DFT results

orthorhombic Al₂MgBaSi in Imm2, (0 1 0) surface plane, 9.2 Å thick layer | rev-vdW-DF2 | calculated band gap: 0.0 eV
orthorhombic NiZr₃ in Cmcm | DFT-r2SCAN | calculated band gap: 0.0 eV